Calculated properties

formula; symmetry; theory; result
tetragonal AlNaS2; No. 122; r2SCAN; "density 2.10 g/cm³; energy above competing phases -56 meV/atom; cohesive energy 4.07 eV/atom"
cubic Pa2CaN4; No. 227; r2SCAN; "electronic permittivity 6.33; lowest optical vibration at Γ 73 cm⁻¹; highest vibration at Γ, with the longitudinal shift 610 cm⁻¹"